At the r²SCAN on r²SCAN+rVV10 geometries level, a Cl atom (bonded to 3 Ru of the surface) of the adsorbed product of the step TiCl4 → TiCl3* + Cl* on (2×2)-O/Ru(0001) (0.25 ML, hcp hollow) (θ = 0.99 nm⁻²) (remark: the product may have lower forms) shows a Bader charge of Cl (ground state) of -0.40 e, a Bader charge of Cl (with the core hole, counting its charge) of 0.01 e and an adsorbate's gain of Bader electrons with the core hole (which overstates the charge transfer) of 0.64. According to r²SCAN on r²SCAN+rVV10 geometries, a surface Cl atom (bonded to O of the adsorbate; 0.3 Å above the adsorbate-free surface's top heavy atom) beside reacted atomic O (turned into ClO (with Cl from the slab, on Si)) on SiO2(101) (α-cristobalite, 4.9 Cl nm⁻²) (θ = 0.61 nm⁻²) (remark: other products may be lower) has a Bader charge of Cl (ground state) of 0.23 e.